First-principles data

aluminum nitride (AlN), W on the Al site, net charge 0, electron spin 3/2, roughly Cs local symmetry by DD-PBE0 on HSE06 geometries (remark: the ground state is unsure) → net spin on all the Al atoms 0.38 electrons, net spin on all the N atoms 0.67 electrons, net spin on all the W atoms 1.95 electrons
alpha-aluminum oxide, Y on the Al site next to an O self-interstitial, net charge +2, spin quantum number 1, approx. C1 local symmetry by r2SCAN on HSE06 geometries → net spin on all the Al atoms -0.01 electrons, net spin on all the O atoms 2.00 electrons, net spin on all the Y atoms 0.01 electrons